Compound & Symmetry & Method & ΔH$_{f}$ [eV atom⁻¹] & experimental value \\
\hline
MnP-type FeAs & Pnma, No. 62 & r²SCAN & -0.10 & formation enthalpy = -43.51 kJ/mol (westerveldite, 298.15 K) \\
BaNb$_{2}$Co$_{2}$As$_{4}$ & Pmna, No. 53 & r²SCAN & -0.62 & - \\
PtGaAl & R-3m, No. 166 & r²SCAN & -0.81 & - \\
Ag2MnV3Se2S6 & R3m & r²SCAN+rVV10 & -0.81 & - \\
Ru$_{2}$AgP$_{3}$ & P2$_{1}$/m, No. 11 & r²SCAN+rVV10 & -0.48 & - \\
Mg2AsBr & I-42d & HSE06 & -0.92 & - \\
MnNb$_{15}$O$_{11}$ & P4/mmm, No. 123 & r²SCAN & -1.74 & - \\
Y$_{2}$Mn$_{4}$GaGe$_{3}$ & Amm2, No. 38 & r²SCAN & -0.57 & - \\
BeP & P4$_{2}$/mnm, No. 136 & r²SCAN+rVV10 & -0.34 & - \\
DyV8O12 & I41/amd & r²SCAN+U & -2.56 & - \\
MnGeSiO$_{6}$ & Pmn2$_{1}$, No. 31 & r²SCAN+U & -2.22 & - \\
Mg$_{3}$SiO$_{4}$F$_{2}$ norbergite & - & r²SCAN & -3.32 & - \\
Hg$_{2}$TeSe & P2/m, No. 10 & r²SCAN+rVV10 & -0.18 & - \\
SrCa2BiN3 & C2/m & r²SCAN & -0.81 & - \\
BiNbSbSe6 & P-1 & r²SCAN+rVV10 & -0.49 & - \\
MgHfMn$_{2}$ & Pmc2$_{1}$, No. 26 & r²SCAN & -0.07 & - \\
Sn$_{2}$OS$_{3}$ & I4$_{1}$/acd, No. 142 & r²SCAN+rVV10 & -0.64 & - \\
Nb$_{3}$N$_{4}$ & C2/m, No. 12 & r²SCAN & -1.16 & - \\
Co$_{2}$GaF$_{7}$ & C222$_{1}$, No. 20 & r²SCAN+U & -2.56 & - \\
Zn$_{3}$ScN$_{3}$ & P6$_{3}$/mcm, No. 193 & r²SCAN & -0.45 & - \\
MnCrF7 & Cccm & r²SCAN+U+rVV10 & -2.58 & - \\
NiHf$_{2}$GeTe$_{5}$ & P-3m1, No. 164 & r²SCAN+rVV10 & -0.71 & - \\
CaFe$_{2}$ScN$_{3}$ & P2$_{1}$/m, No. 11 & r²SCAN & -0.89 & - \\
Mn$_{2}$Ga$_{3}$Si$_{2}$ & I4/mmm, No. 139 & r²SCAN & 0.01 & - \\
PbHg$_{2}$F$_{6}$ & P321, No. 150 & r²SCAN & -1.91 & - \\
triclinic Na$_4$O$_{12}$OsSn$_2$V & P$\bar{1}$ & r²SCAN & -1.78 & - \\
Cs3FeI3Br2F & Pc & r²SCAN+U & -1.58 & - \\
Pt2GaSe5F & Pm & r²SCAN+rVV10 & -0.80 & - \\
Cs45Ti3O28 & R3 & r²SCAN+U & -1.44 & - \\
NaThTaO$_{5}$ & P4/nmm, No. 129 & r²SCANh & -3.29 & - \\
Ba4Mn2TaSbO11F & I4mm & r²SCAN & -2.82 & - \\
Co3Au & Pmmn & r²SCAN & 0.14 & - \\